Simulation summary

| Crystal | System | Method | Distance from Ga to its nearest bonded neighbor at the lowest-energy domain-wall site [angstrom] | q_Bader(Ga) at the most stable domain-wall site [e] | Shortest Ga bond length in the preferred domain [angstrom] | QTAIM (Bader) net charge of Ga in its favored domain [e] |
|---|---|---|---|---|---|---|
| Ga in place of Al at the 180° domain wall on (21-30) in wurtzite AlN | an IDB* with a kink every 2½ cells, whose step moves those kinks, charge 0, one defect per 123 Å² of wall | r2SCAN+rVV10 | 1.94 | 1.66 | 1.94 | 1.66 |